Formula; Symmetry; Functional; Spin splitting of the valence band [meV]; Coefficient α of the SOC-induced valence-band spin splitting [eV Å]; Conduction band spin-splitting energy [meV]; Linear spin-splitting coefficient of the conduction band [eV Å]
MgSiF₆; R3̄; r2SCAN with spin–orbit coupling; 0.00; 0.00; 0.00; 0.00